Simulation summary

Calculations on LiPu2Nb3N6 in C2/m with r²SCAN yield a calculated E_gap of 0.08 eV.